{"formula": "Ta at an Zr site in a-Zr₄₁Si₁₁N₄₈", "case": "site average", "xc": "RPBE on r2SCAN geometries", "remark": "not checked against measurements; a learned potential made the glass", "substitutional defect formation energy (bulk Ta and bulk Zr reservoirs) [eV]": 0.98}
{"formula": "substitutional Nb at a site 1.8 Å below the Ir(100) surface", "xc": "BEEF-vdW on rescaled rev-vdW-DF2 geometries", "remark": "the same calculation in rev-vdW-DF2 missed its lab check on pure metals; the real surface reconstructs, unlike this one", "E_f(Nb_Ir) with respect to solid Nb and Ir [eV]": -2.24, "E_segr from a like site at 3.8 Å depth to this site (negative if exothermic) [eV]": -0.51}
{"formula": "V at an Ru site in a-Ru₅₀Zr₅₀", "case": "site average", "xc": "RPBE on r2SCAN geometries", "remark": "not checked against measurements; a learned potential made the glass", "substitutional defect formation energy (bulk V and bulk Ru reservoirs) [eV]": 0.83}
{"formula": "Nb in place of one Si atom in the top plane of the Si/Ti-terminated C54-TiSi2(131) surface", "case": "axes a < b < c", "xc": "r2SCAN+rVV10 on rescaled rev-vdW-DF2 geometries", "remark": "the same calculation in rev-vdW-DF2 missed its lab check on pure metals", "E_f(Nb_Si) with respect to solid Nb and Si [eV]": 1.45, "E_segr from a like site at 4.6 Å depth to this site (negative if exothermic) [eV]": -0.03}
{"formula": "one Mo atom filling a single Ti vacancy 0.8 Å beneath the Si/Ti-terminated (210) facet of TiSi", "case": "cell axes ordered b < c < a", "xc": "BEEF-vdW on rescaled rev-vdW-DF2 geometries", "remark": "the same calculation in rev-vdW-DF2 missed its lab check on pure metals", "E_f(Mo_Ti) with respect to solid Mo and Ti [eV]": 0.66, "E_segr from a like site at 5.1 Å depth to this site (negative if exothermic) [eV]": -0.19}
{"formula": "Pt in place of one N atom in the top plane of the N-terminated ε-TaN(10-11) surface", "case": "Pt relaxes off the site", "xc": "RPBE on rescaled rev-vdW-DF2 geometries", "remark": "the same calculation in rev-vdW-DF2 missed its lab check on pure metals", "E_f(Pt_N) with μ_Pt from bulk Pt and μ_N = E(NH₃, g) − 3/2 E(H₂) [eV]": 0.51, "E_segr from a like site at 4.8 Å depth to this site (negative if exothermic) [eV]": -5.52}
{"formula": "Pd on Ti's site in amorphous TiSi", "case": "mean over sites", "xc": "RPBE on r2SCAN geometries", "remark": "not checked against measurements; a learned potential made the glass", "substitutional defect formation energy (bulk Pd and bulk Ti reservoirs) [eV]": 0.41}
{"formula": "Mo(100) with one top-layer Mo atom replaced by Ir", "xc": "r2SCAN+rVV10 on rescaled rev-vdW-DF2 geometries", "remark": "the same calculation in rev-vdW-DF2 missed its lab check on pure metals", "E_f(Ir_Mo) with respect to solid Ir and Mo [eV]": -0.99, "E_segr from a like site at 4.6 Å depth to this site (negative if exothermic) [eV]": -1.04}
{"formula": "Nb at an Ti site in a-Ru₅₀Ti₅₀", "case": "site average", "xc": "PBEsol on r2SCAN geometries", "remark": "not checked against measurements; a learned potential made the glass; only 1 site gave a value", "substitutional defect formation energy (bulk Nb and bulk Ti reservoirs) [eV]": 0.63}
{"formula": "B at an Cu site in a-Cu₅₀Zr₅₀", "case": "site average", "xc": "RPBE on r2SCAN geometries", "remark": "not checked against measurements; a learned potential made the glass", "substitutional defect formation energy (bulk B and bulk Cu reservoirs) [eV]": -0.15}
{"formula": "Pt in place of one Mo atom 2.4 Å below the Si-terminated hexagonal MoSi2(10-11) surface", "xc": "RPBE on rescaled rev-vdW-DF2 geometries", "remark": "the same calculation in rev-vdW-DF2 missed its lab check on pure metals", "E_f(Pt_Mo) with respect to solid Pt and Mo [eV]": 0.48, "E_segr from a like site at 4.6 Å depth to this site (negative if exothermic) [eV]": -0.73}
{"formula": "substitutional Zn at a site 2.3 Å below the Ru(101̄1) surface", "xc": "RPBE on rescaled rev-vdW-DF2 geometries", "remark": "the same calculation in rev-vdW-DF2 missed its lab check on pure metals", "E_f(Zn_Ru) with respect to solid Zn and Ru [eV]": 0.68, "E_segr from a like site at 4.4 Å depth to this site (negative if exothermic) [eV]": 0.22}
{"formula": "Y at an Ta site in a-Ta₄N", "case": "site average", "xc": "RPBE on r2SCAN geometries", "remark": "not checked against measurements; a learned potential made the glass", "substitutional defect formation energy (bulk Y and bulk Ta reservoirs) [eV]": 1.22}
{"formula": "Sb at an Ru site in a-Ru₅₀Zr₅₀", "case": "site average", "xc": "PBEsol on r2SCAN geometries", "remark": "not checked against measurements; a learned potential made the glass", "substitutional defect formation energy (bulk Sb and bulk Ru reservoirs) [eV]": -0.58}
{"formula": "Zr on Ti's site in amorphous Ti42Si8N50", "case": "mean over sites", "xc": "r²SCAN", "remark": "not checked against measurements; a learned potential made the glass", "substitutional defect formation energy (bulk Zr and bulk Ti reservoirs) [eV]": 0.09}
{"formula": "Zn in place of one Ti atom 2.2 Å below the Ti(0001) surface", "xc": "RPBE on rescaled rev-vdW-DF2 geometries", "remark": "the same calculation in rev-vdW-DF2 missed its lab check on pure metals; magnetic, but relaxed without spin", "E_f(Zn_Ti) with respect to solid Zn and Ti [eV]": -0.13, "E_segr from a like site at 4.5 Å depth to this site (negative if exothermic) [eV]": 0.19}